DFT results

- manganese nickel palladium oxide (MnNiPdO6) (P312): PBEsol+SOC maximum site-projected spin moment 2.678 μ_B, magnitude of the largest atomic orbital magnetic moment 0.020 μ_B
- Li3CeBi2 intermetallic (P-3m1), -0.75% biaxial strain in the (10-10) plane: HSE06 maximum site-projected spin moment 0.993 μ_B, strain energy 1.314 meV/atom, mean in-plane stress σ∥ (positive = tensile) -0.711 GPa